DFT results

According to r2SCAN with semicore states, an In atom (bonded to 6 O at 2.09 to 2.27 Å) in glassy InGaZnO4 (defect-free, melt-quenched sample 4) (remark: such values missed their lab check, which had only other elements; a learned potential made the glass) has a C_Q (e²qQ/h) of ¹¹⁵In of -131 MHz.